vacuum-separated HfO2 (010) slab containing 6 cation planes and constructed from the non-centrosymmetric orthorhombic structure (space group Pca2_1), polar axis c, 2×1 cell, bare, doped with 2 Y for Hf and 1 O vacancy per 53 Å² cell, dopants in the middle layers by r²SCAN on r²SCAN+rVV10 geometries (remark: not checked against measurements; includes the doped film's leaving its phase) -> energy to dissolve bixbyite Y2O3 in the host and precipitate monoclinic HfO2 -0.443 eV per Y
a free-standing (101) film of 6 cation layers cut from tetragonal (P42/nmc) Hf0.5Zr0.5O2, indexed on a 3.6 × 3.6 × 5.2 Å cell, Hf and Zr in alternate planes, bare, doped with 1 Y for Hf and 1 interstitial H per 45 Å² cell, dopants in the middle layers by PBEsol on r²SCAN+rVV10 geometries (remark: not checked against measurements; the doped film is only metastable) -> Y incorporation energy (sources: bixbyite Y2O3 and H2O, sink: monoclinic HfO2) 0.261 eV per Y, absolute value of the change in the vacuum potential jump on dopant incorporation 0.14 eV